DFT results

r²SCAN on r²SCAN+rVV10 geometries gives a substrate-free ZrO₂ film 6 cation layers thick, cut parallel to the (100) plane of the antipolar Pbca crystal (indexed on a 10.1 × 5.3 × 5.1 Å cell, with 2 HF taken up on each face per 27 Å² cell) (remark: not checked against measurements; sensitive to the arrangement of H) an absolute value of the vacuum-level discontinuity across the film of 0.00 eV. LDA on r²SCAN+rVV10 geometries predicts that a free-standing HfO₂ slab (parent phase: polar orthorhombic Pca21, orientation: (100), cation layers: 6) (polar axis c, with 1 × (O replaced by NH) on each face per 25 Å² cell) (remark: not checked against measurements; sensitive to the arrangement of H) has an absolute value of the vacuum-level discontinuity across the film of 0.00 eV.